Task: estimate the r2SCAN result for Cu2In2S3Te (space group C2) (+1.2% shear, axes [100] and [010]) (remark: without LO-TO splitting).
Answer: ω_max(Γ) 303 1/cm

Q: What does HSE06 give for PdIn2 (space group I4/mcm)?
A: The mean atomic volume is 20.6 A^3/atom.

Q: What does rSCAN give for Ba2Ga3Si (space group P6/mmm) (-3% biaxial strain in (11-20), no Poisson relaxation)?
A: The density of states N(E) averaged over approximately EF ± 0.4 eV is 0.444 states/eV per atom.

Task: estimate the r2SCAN result for Nb6RuSn (space group Pm-3).
Answer: density ρ 9.076 g/cm^3, mean nearest-neighbour (NN) spacing 2.619 Å, lattice parameter along the a axis 5.220 Å and average of the 12 shortest interatomic distances from the Ru site 2.898 Å

Q: What does LMBJ give for In4Se5S (space group Pm) (remark: doubtful)?
A: The hole conductivity effective mass (directional harmonic mean) is 0.864 m₀.

Task: estimate the r2SCAN result for SrNi2Al9 (space group P6/mmm).
Answer: ab-plane electron-phonon resistivity at 300 K 24.24 micro-ohm cm, ρph(300 K) along c 14.83 micro-ohm cm, total EPC strength λ 0.333 and 300 K electron mean free path 10.58 nm

Task: estimate the PBEsol result for BaAg2SnS4 (space group I222) (-2.4% strain applied along the [010] axis).
Answer: wavenumber of the lowest-lying optical phonon at the Brillouin zone centre (negative if imaginary) 44.22 1/cm

Q: What does r2SCAN give for SnSi4Ge2C (space group Cm)?
A: The highest Γ-point phonon frequency of the simulation cell is 713.1 1/cm and the excess enthalpy over a mechanical mixture of Cm SnSi6C and Cm SnGe6C is 8.019 meV atom⁻¹.

Q: What does PBEsol give for VMoSi (space group Ima2)?
A: The formation enthalpy is -0.43 eV atom⁻¹.

Task: estimate the HSEsol result for Pd3In (space group Pm-3m) (-0.8% strain applied along the [110] axis).
Answer: computed Eg 0.00 eV

Q: What does PBEsol give for Cd7Se2Te5 (space group C2/m)?
A: The formation enthalpy is -0.32 eV atom⁻¹.

Task: estimate the HSE06 result for ordered Sn2.5Si1.5Pb (space group R3m).
Answer: mean atomic volume 30.9 A^3/atom

Task: estimate the TASK result for InGa4As2P3 (space group R3m).
Answer: hole conductivity effective mass (directional harmonic mean) 0.227 m₀

Q: What does HISS give for ZrInSe (space group P4/nmm)?
A: The density of states N(E) averaged over approximately EF ± 0.2 eV is 0.322 states/eV per atom.

Task: estimate the HSEsol result for ZrTi5C6 (space group P-3m1).
Answer: density of states N(E) averaged over approximately EF ± 0.4 eV 0.106 states/eV per atom

Q: What does r2SCAN give for K2Li4BiSb (space group Pmm2) (-2.25% strain applied along the [001] axis)?
A: The wavenumber of the lowest-lying optical phonon at the Brillouin zone centre (negative if imaginary) is 63.42 1/cm.